Compound & Space group & System & experiment & Theory & Remark & Result \\
\hline
Be3Zn2CdSe3Te3 & P31m & - & - & MACE-MPA-0 (machine-learned potential) & - & bulk modulus B 58 GPa \\
SrBiNO5 & P1 & neutral O vacancy (site 6 of 6), 32-atom host supercell & - & MS-B86bl & - & calculated largest gap near E_F 2.497 eV; calculated electronic gap between occupied and empty levels 2.497 eV \\
Zr2PtPdCu2In2 & P-4m2 & neutral In-on-Pd antisite, 32-atom cell, from the pure elements & - & PBEsol & - & formation energy E_f 2.0 eV \\
Si4Sn3Ge & P-43m & Ga at the Si position, with 12.5% gallium & - & r2SCAN & - & near-Fermi-level density of states (DOS, window half-width ≈ 0.4 eV) 0.177 states/eV per atom \\
HfTaMn2 & P4/mmm & (110) surface, 8.7-Å-thick slab & - & r2SCAN & - & net magnetic moment μ 0.6 μB per atom \\
Sc2In2GaN5 & R3m & neutral Sc vacancy (site 1 of 2), relative to the pure elements, supercell of 30 atoms & - & r2SCAN & doubtful: it includes the strain energy of another functional's geometry & formation energy E_f 9.6 eV \\
L12 Pt3In & Pm-3m & (111) surface, 9.2 Å film & - & PBEsol & - & near-Fermi-level density of states (DOS, window half-width ≈ 0.2 eV) 0.926 states/eV per atom \\
CaNi4O8 & R-3m & Sb at the Ni position (site 2 of 2), 1 out of 8 & - & PBEsol & doubtful & substitution energy -1.3 eV \\
Cs2BiF6 & P-3m1 & - & - & vdW-DF3-opt1 & doubtful: it includes the strain energy of another functional's geometry & formation energy from the elements -2.6 eV atom⁻¹ \\
V3Te4Se2 & Cm & - & - & LDA & - & near-Fermi-level density of states (DOS, window half-width ≈ 0.4 eV) 0.672 states/eV per atom \\
SrNi2Zn3 & P6/mmm & - & - & HSE06 & - & bulk modulus B 78 GPa \\
La8As3PSe4 & R-3m & S substituting for Se (site 1 of 2), 1 in 8 & - & r2SCAN & - & near-Fermi-level density of states (DOS, window half-width ≈ 0.4 eV) 0.425 states/eV per atom \\
Zr2CuAs4 & P-4m2 & neutral interstitial Kr atom, 28-atom host supercell & - & r²SCAN+rVV10+SOC & - & near-Fermi-level density of states (DOS, window half-width ≈ 0.4 eV) 0.265 states/eV per atom \\
In2B2PAs3 & Cm & (010) surface, 9.3-Å-thick slab & - & HSE06 & - & electron affinity χ 3.8 eV \\
tavorite VPO4F & - & - & - & TM & - & calculated largest gap near E_F 1.257 eV; calculated electronic gap between occupied and empty levels 0.599 eV \\
Cs4RuO4 & - & (010) film, about 13 Å thick (on the ordered crystal's own axes), with S for the outermost O & - & AM05 & doubtful: the gap is so narrow that the bands may be crossed or inverted & calculated band gap 0.1 eV \\
NbRu3 & - & (0001) thin film, ~9 Å thick & - & r2SCAN & - & calculated band gap 0.0 eV \\
CoAl11 & P-3m1 & neutral interstitial B atom, 48-atom cell, Co-rich growth conditions & - & LDA & doubtful: it includes the strain energy of another functional's geometry & formation energy E_f 0.8 eV \\
Pt3Te2 & R32 & (10-10) surface, 7.8-Å-thick slab & - & LDA & - & calculated band gap 0.0 eV \\
rubidium rhodizonate & C2/m & - & - & DSH & - & calculated electronic gap between occupied and empty levels 2.893 eV \\
OsAl2 & I4/mmm & (100) surface, 9.5 Å film & - & PBEsol & - & calculated band gap 0.0 eV \\
Ca3PtAl3Sn2 & P-62m & (10-10) surface, 18.8-Å-thick slab & - & HISS+SOC & - & near-Fermi-level density of states (DOS, window half-width ≈ 0.2 eV) 0.335 states/eV per atom \\
Sr3GeO & Imma & neutral Ge interstitial, 30-atom host supercell & - & HSE06 & - & calculated electronic gap between occupied and empty levels 0.000 eV \\
Au3In2Sb & C2/m & - & - & PBEsol & doubtful & near-Fermi-level density of states (DOS, window half-width ≈ 0.4 eV) 0.383 states/eV per atom \\
VCo3 & Pm-3m & Bi substituting for V, 1 in 8 & - & HISS & - & near-Fermi-level density of states (DOS, window half-width ≈ 0.4 eV) 0.293 states/eV per atom \\
ε-gallium selenide & - & Sn at the Se position (site 1 of 2), 1 out of 16 & - & HSE06+D3(BJ) & doubtful: it includes the strain energy of another functional's geometry & substitution energy 3.6 eV \\
D0c Pt3Al & - & - & - & WC & - & near-Fermi-level density of states (DOS, window half-width ≈ 0.4 eV) 0.506 states/eV per atom \\
Td-tungsten ditelluride & - & - & formation enthalpy -38 kJ/mol, or -0.131 eV/atom (single crystal, 298.15 K, fluorine combustion calorimetry) & r²SCAN+rVV10 & doubtful: it includes the strain energy of another functional's geometry & formation energy from the elements -0.1 eV atom⁻¹ \\
Ba3Zn2NiO6 & C2 & - & - & PBEsol & - & net magnetic moment μ 0.2 μB per atom \\
Hf5ScRu4Ga2 & I4/mmm & - & - & PET-OMAD-S (machine-learned potential) & - & formation energy from the elements -0.6 eV atom⁻¹ \\
Sr2AlNbO6 & Fm-3m & - & - & TM & - & calculated largest gap near E_F 3.101 eV; calculated electronic gap between occupied and empty levels 3.101 eV \\
In3Ga2PSb4 & R3m & - & - & MACE-MPA-0 (machine-learned potential) & - & c44 17.48 GPa; Poisson's ratio (Voigt–Reuss–Hill average) 0.303; Vickers hardness H_V from an empirical formula 3.078 GPa; aggregate compressional wave velocity V_P 3.716 km s⁻¹; transverse acoustic velocity v_T in polycrystalline form 1.974 km s⁻¹; Debye temperature from elastic wave velocities 207.3 K \\